{"compound": "AuSn", "space_group": "Fddd, orthorhombic", "method": "r²SCAN", "Au 5d electron count per atom (filled states)": 9.6, "occupied Au 5d band centre relative to E_F [eV]": -4.98, "Sn 5s electron count per atom (filled states)": 1.7, "occupied Sn 5s band centre relative to E_F [eV]": -7.00, "Sn 5p electron count per atom (filled states)": 2.5, "occupied Sn 5p band centre relative to E_F [eV]": -3.58}
{"compound": "Cs3Cd2Br3Cl4", "space_group": "Immm, orthorhombic", "method": "r2SCAN+rVV10", "Cs 5p electron count per atom (filled states)": 6.0, "band center ε_5p − E_VBM of occupied Cs states [eV]": -6.40, "Cd 4d electron count per atom (filled states)": 10, "band center ε_4d − E_VBM of occupied Cd states [eV]": -7.00, "Br 4p electron count per atom (filled states)": 5.7, "band center ε_4p − E_VBM of occupied Br states [eV]": -1.06}